First-principles data

Y dopant on the Zr site at the 180° (010) domain wall in orthorhombic Pca2_1 ZrO2, tetragonal mode preserved across the wall, polar layers in registry, charge state -1, defect at (0, 0, 0) in the nonpolar parent cell, one defect per 54 Å² of wall, wall motion with O remaining inside its cation tetrahedron / LDA on r2SCAN+rVV10 geometries (remark: not checked against measurements; uncorrected for its images' field, which can attract the wall; may be far too low, as this method favours a form midway through the step) / barrier to the wall stepping through the defect in the more favorable direction: 0.044 eV / domain-wall step barrier through the defect, harder direction: 0.233 eV
a rearranged form of fluorinated rutile TiO2(110), with terminal F and bridging F, after replacing 2.6 O per nm² by 2 F each, 1.15 nm² cell / r2SCAN+rVV10 (remark: a rebuilt layer, which a real surface needn't reach; sensitive to the slab's thickness) / Q_Bader (mean, before modification) of surface Ti that ends up bonded to 1 added F: 2.38 e / mean atoms-in-molecules (AIM) Bader charge after the modification for surface Ti having 1 added F in its coordination shell: 2.39 e / pre-modification mean length of intact back-bonds to F and O at surface Ti sites that receive 1 added F: 1.955 angstrom / average length of intact back bonds to F and O after modification, for surface Ti bonded to 1 added F: 1.941 angstrom
GaN(0001), with OH on three in four of the top Ga atoms and H2O on the rest, after adsorbing 5.7 HF per nm², removal of one surface atom as NH3(g), 1.05 nm² cell / rev-vdW-DF2//r2SCAN+rVV10 (remark: not checked against measurements; a rebuilt layer, which a real surface needn't reach; an upper bound; the polar slab has an unscreened field; the starting surface has a lower form) / ΔE_removal at the most favorable site found, with any ligands drawn from the surface: 1.25 eV
amorphous In-Ga oxide (In:Ga = 1:2), Ga atom (bonded to 5 O; to 6 O without the defect; 3.88 Å from the defect) at an O vacancy (charge +2; the missing O was bonded to 2 In and 1 Ga; nearest metals In at 1.6 Å, Ga at 2.6 Å, In at 2.6 Å, Ga at 3.1 Å and Ga at 3.6 Å) / LAK on r2SCAN geometries (remark: such values missed their lab check; a learned potential made the glass; includes a lasting rearrangement of the glass) / quadrupole interaction constant C_Q of the ⁷¹Ga nucleus: 10.2 MHz